Calculated properties

[r²SCAN+rVV10] Si2O3(OH)2 in Ccc2: density ρ = 2.18 g/cc, signed distance to the hull of all other phases (positive above) = 41 meV/atom, cohesive energy of the solid = 5.52 eV atom⁻¹ [experimental value: Si2O3(OH)2 (monoclinic, P2/c): density 2060 kg/m³, or 2.06 g/cm³]
[r²SCAN+rVV10] TiSi2S4Br3 in Imma: maximum local magnetic moment = 0.51 μ_B, magnetic polarization J = 0.00 T, energy change from FM to the most stable non-FM ordering = -31 meV per magnetic atom
[HSE06] Ti2GeO6 in C2: formation energy per atom = -2.64 eV atom⁻¹
[r2SCAN] BaLu2O4 in Pnma: strongest IR peak position = 253 cm-1, maximum IR mode intensity = 1900 km/mol per formula unit, ΣI_IR/V (all modes) = 52.16 km/mol per Å³, fraction of the total IR intensity in the strongest line = 35 %, frequency of the highest optical mode at q = 0 neglecting LO–TO splitting = 582 cm-1
[PBE] YNi12B6 in R-3m: density ρ = 7.40 g/cc, signed distance to the hull of all other phases (positive above) = -27 meV/atom, cohesive energy of the solid = 5.59 eV atom⁻¹, electronic density of states at the Fermi level N(EF) = 0.50 per eV per atom
[r2SCAN] LiPdCuAu in P4/nmm: formation energy per atom = -0.30 eV atom⁻¹
[r²SCAN+U] LiMn2O4 in R-3m: density ρ = 4.19 g/cc, signed distance to the hull of all other phases (positive above) = 37 meV/atom, electronic density of states at the Fermi level N(EF) = 0.07 per eV per atom [experimental value: LiMn2O4 (spinel, Fd-3m): density 4.2 g/cm³ (theoretical density)]
[r2SCAN] CrRuAs in P-62m: volume = 14.7 A^3/atom
[a test of r²SCAN's magnetic order (no splitting calculated)] NaMoF6 in Fm-3m: mean altermagnetic spin-splitting energy calculated with the HSE06 hybrid functional = 0.000 eV
[r2SCAN] BeFeN2 in Pna21: density ρ = 4.37 g/cc, signed distance to the hull of all other phases (positive above) = 215 meV/atom, cohesive energy of the solid = 4.87 eV atom⁻¹, electronic density of states at the Fermi level N(EF) = 0.32 per eV per atom
[r2SCAN] Hf2GaSb3 in P-4m2: B0 = 101 GPa
[r2SCAN] BaPbCu2O4 in I4mm: formation energy per atom = -1.35 eV atom⁻¹
[HSE06] KHoW2O8 in C2/c (remark: 4f levels left out): calculated min. direct gap = 5.25 eV
[r²SCAN+rVV10] CsNaMn2As2 in P4mm: density ρ = 4.41 g/cc, cohesive energy of the solid = 3.14 eV atom⁻¹
[DD-RSH-CAM with spin-orbit coupling] TlCaI3 in Cmcm: calculated VBM–CBM gap = 4.49 eV
[r2SCAN] Tl2AgPdF6 in Fm-3m: formation energy per atom = -1.67 eV atom⁻¹